Computed values

rhombohedral YbAu3Al7 (#167) by DFT (r2SCAN) → Yb-projected spin moment magnitude from a calculation with spin-orbit coupling 0.20 μB
hexagonal Hf3V2Ga3 (#193) by DFT (r2SCAN) → V-projected spin moment magnitude from a calculation with spin-orbit coupling 1.57 μB
tetragonal V5W4Mn (#123) by DFT (r2SCAN) → Mn-projected spin moment magnitude from a calculation with spin-orbit coupling 2.80 μB, total spin magnetic moment with spin-orbit coupling 0.40 μB per formula unit
monoclinic PbFe2V2O8F2 (#12) by r2SCAN+U → Fe-projected spin moment magnitude from a calculation with spin-orbit coupling 4.02 μB
monoclinic SrCuPuO5 (#15) by DFT (r2SCAN) → Cu-projected spin moment magnitude from a calculation with spin-orbit coupling 0.28 μB, Pu-projected spin moment magnitude from a calculation with spin-orbit coupling 1.34 μB, total spin magnetic moment with spin-orbit coupling 0.93 μB per formula unit
tetragonal Rb3WF7 (#127) by r2SCAN+U → W-projected spin moment magnitude from a calculation with spin-orbit coupling 0.89 μB, total spin magnetic moment with spin-orbit coupling 1.94 μB per formula unit
tetragonal Mn2NiAuN (#123) by DFT (r2SCAN) → Mn-projected spin moment magnitude from a calculation with spin-orbit coupling 3.34 μB
tetragonal Ca2FeAuN (#123) by DFT (r2SCAN) → Fe-projected spin moment magnitude from a calculation with spin-orbit coupling 2.26 μB